- orthorhombic potassium strontium vanadate in Pnma, #62: r²SCAN calculated direct gap Eg^dir 4.28 eV